DFT results

At the r2SCAN level, TiGeO4 (I-4m2) (+1% equibiaxial strain in (001)) shows a mean atomic volume of 11 A^3/atom.